Simulation summary

At the PET-OMat-S (machine-learned potential) level, the point defect W_Ti (q = 0) in TiTaWN3 in P3m1, #156 (24-atom host supercell, chemical potentials taken from the elemental phases) shows an energy of formation of 2.57 eV.